Calculated properties

Formula  Symmetry  Method  Reflectivity for light of wavelength 450 nm [%]  Reflectivity for light of wavelength 550 nm [%]  Reflectivity for light of wavelength 633 nm [%]  Reflectivity for light of wavelength 650 nm [%]
Hf₂NiRhCu₂Al₂  No. 115  r²SCAN  42  38  45  48
Ca₂PdPt₃As₄  No. 115  r²SCAN  33  46  62  64
NbMoB₃  No. 63  r²SCAN  52  62  70  70
ScRh₆SiP₃  No. 174  r²SCAN  47  52  49  50
Ba2Pd2Pt  Immm  r²SCAN  46  43  44  44
CaYCuGa  F-43m  r²SCAN  49  45  43  42
Pd₂CuAu  No. 123  r²SCAN  55  60  64  64
TaMoAu  No. 11  r²SCAN  56  53  53  54